{"formula": "an intermediate of the gas-phase protolysis PtF6 + CH3SH → Pt(CH3S)F5 + HF", "case": "triplet, whose only reacting bonds are the old Pt-F and the new H-F", "xc": "ωB97M-V//ωB97X-D3(BJ)", "remark": "not checked against measurements; strong spin-orbit coupling is left out", "relative enthalpy ΔH at 298 K (isolated reactants taken as zero) [kJ mol⁻¹]": -297.3}
{"formula": "reaction Rh(C2H4)2(acac)* → Rh(C2H4)(acac)* + C2H4* on Rh(111) precovered with 10.2 H per nm²", "case": "1.57 nm² cell, acac: acetylacetonate", "xc": "r2SCAN+rVV10//rev-vdW-DF2", "remark": "the same calculation in rev-vdW-DF2 missed its lab check on clean surfaces' barriers; DFT didn't follow the whole path; the slab's lower magnetic state isn't used", "E_a from the adsorbed reactant [eV]": 0.64, "transition-state energy relative to the gas-phase reactant [eV]": -2.11}
{"formula": "monoclinic HfO2", "case": "interstitial Ni (Ni(i)), total spin moment of 0 μB in the 0 charge state and 1 μB in the -1 charge state", "xc": "HSE06", "remark": "one charge is never the lowest (negative U); the host also self-traps holes; such values missed their lab check", "emission FWHM at 0 K for hole capture in charge state -1 [eV]": 0.55}
{"formula": "amorphous ternary oxide containing indium and gallium in a mole ratio of 1 to 5", "case": "O atom (bonded to 3 Ga; 3.14 Å from the defect) at an O vacancy (charge +2; the missing O was bonded to 1 In and 2 Ga; nearest metals Ga at 2.5 Å, In at 2.7 Å, In at 3.4 Å, Ga at 3.6 Å and Ga at 3.7 Å)", "xc": "LAK on r2SCAN geometries", "remark": "such values missed their lab check; a learned potential made the glass; includes a lasting rearrangement of the glass", "electric quadrupole coupling constant C_Q of the O-17 nucleus [MHz]": 5.93}
{"formula": "bare Ir(111)", "case": "ordered monolayer of the phosphonic acid C6H6F9O3P (R-PO(OH)2 → RPO3H* + ½ H2, R = 1H,1H,2H,2H-perfluorohexyl), 2.62 molecules per nm², 1 per cell", "xc": "optB88-vdW on rev-vdW-DF2 geometries", "remark": "this kind of calculation missed its lab check; such changes were mostly too negative; noisy by about 0.05 eV", "overlayer-induced change in work function ΔW [eV]": 0.11}
{"formula": "polar orthorhombic Hf0.75Zr0.25O2 (space group 29) with a cation-site Ti fraction of 3.12%", "case": "fully relaxed, one Hf23Zr8TiO64 SQS, uniform shift-across (SA) switching path through Pbcm, O passing through the cation planes", "xc": "r2SCAN", "remark": "not checked against measurements", "polarisation switching barrier [meV per formula unit]": 163.3, "energy of the polarization-reversed state with respect to the starting state, for a fixed dopant arrangement [meV per formula unit]": -0.4, "P_s = ΔP/2 along the c axis [μC cm⁻²]": 69.6}
{"formula": "gaseous Mn(O2CH)", "case": "name: (formato)manganese", "xc": "binary-encounter-Bethe (BEB) theory on G0W0 levels//ωB97X-D3(BJ)", "remark": "not checked against measurements", "Maxwellian EII rate coefficient at kT_e = 2 eV [m³/s]": 4.6e-16, "Maxwellian EII rate coefficient at kT_e = 3 eV [m³/s]": 2.6e-15, "Maxwellian EII rate coefficient at kT_e = 5 eV [m³/s]": 1.4e-14, "Maxwellian EII rate coefficient at kT_e = 10 eV [m³/s]": 6.2e-14}
{"formula": "4H-SiC", "sg": "P6_3mc", "case": "Al–Cl defect pair (Al(Si)–Cl(C)), 4H polytype, -2 charge state, C site with 4 Si neighbors at 1.88–1.90 Å and Si site with 4 C neighbors at 1.88–1.89 Å", "xc": "r2SCAN", "mean QTAIM charge q(C) of 2 atoms 4.0 Å from the centre of the defect [e]": -2.77, "QTAIM charge of a single C atom 5.6 Å away from the defect centre [e]": -2.76}